DFT results

## Zn5TeSe4 (R3m), electrons as charge carriers
HSE06+SOC results
Seebeck coefficient α for a doping density of 1e+18/cm³ at 900 K: -384 uV/K
Seebeck coefficient α for a doping density of 1e+19/cm³ at 900 K: -197 uV/K
Seebeck coefficient α for a doping density of 1e+20/cm³ at 900 K: -66 uV/K